First-principles data

Q: What does ωB97M-V/SMD//B3LYP-D4 give for the aqueous cleavage of the Si-Si bond of SiH(OH)-SiH2 in the ring SiH(OH)(SiH2)3 (a cluster model of amorphous silicon) by F⁻ (3 additional explicit H₂O, etchant at 1 mol L⁻¹, associative reaction path) (remark: this method missed its lab check)?
A: The electronic energy of the product complex relative to the separated reactants is -168.5 kJ/mol.

Task: estimate the ωB97M-V/SMD//B3LYP-D4 result for the reaction SiH(SiH₃)(OH)-SiH₃ + HF₂⁻ (Si-Si cleavage, aqueous, Si cluster model) (3 additional explicit H₂O, etchant at 1 mol L⁻¹, associative reaction path) (remark: this method missed its lab check).
Answer: electronic energy of the product complex relative to the separated reactants -165.8 kJ/mol